| crystal | symmetry | method | E(VB) − E(VB−1) [eV] |
|---|---|---|---|
| trigonal CdHgS₂ | P3m1 | r2SCAN+rVV10 | 0.00 |
| LiAcNbN3 | C2/c | r2SCAN meta-GGA | 0.42 |
| Ag3AsSe3 | C2/c | r2SCAN meta-GGA | 0.00 |
| monoclinic Cd₃AgPS₆ | Cc | r2SCAN meta-GGA | 0.00 |
| orthorhombic rubidium polyphosphate | Cmcm | r2SCAN meta-GGA | 0.02 |
| tetragonal Mg₃K₄Cl₁₀ | I4/mmm | r2SCAN+rVV10 | 0.00 |
| monoclinic C₆H₅N₃O₃ | P2₁/c | r2SCAN+rVV10 | 0.00 |
| orthorhombic Ba₅SiBi₂ | Pnma | r2SCAN+rVV10 | 0.00 |
| triclinic C₂₀H₂₈Cd₃N₂O₂₀ | P-1 | r2SCAN+rVV10 | 0.06 |
| triclinic AuCsBr₆ | P-1 | r2SCAN+rVV10 | 0.01 |
| orthorhombic BaZnC₂N₄ | Pbca | r2SCAN meta-GGA | 0.00 |
| Li4In3RhO8 | R-3m | r2SCAN meta-GGA | 0.02 |
| orthorhombic Li₅Rb₂B₇O₁₄ | Ama2 | r2SCAN meta-GGA | 0.00 |
| monoclinic CuNaKP | P2₁/m | r2SCAN meta-GGA | 0.00 |
| Y5As2O10Br | C2/m | r2SCAN meta-GGA | 0.58 |
| monoclinic HoNd₂Tl₃S₆ | C2/m | r2SCAN+rVV10 | 1.06 |
| Ag3VO4 | C2/c | r2SCAN meta-GGA | 0.37 |
| orthorhombic SnBaS₂ | Pmc2₁ | r2SCAN+rVV10 | 0.10 |
| triclinic LiV₃O₁₂Te₂ | P-1 | r2SCAN meta-GGA | 0.03 |
| tetragonal Li₄SeS | I4₁/amd | r2SCAN meta-GGA | 0.00 |
| monoclinic PaMg₂Tl₃Se₆ | C2/m | r2SCAN+rVV10 | 0.62 |
| tetragonal In₂Sr₃O₆ | I4/mmm | r2SCAN meta-GGA | 0.05 |
| monoclinic ZnCu₂SiSe₂S₂ | C2 | r2SCAN meta-GGA | 0.00 |
| Li2(BH4)(NH2) | R-3 | r2SCAN meta-GGA | 0.00 |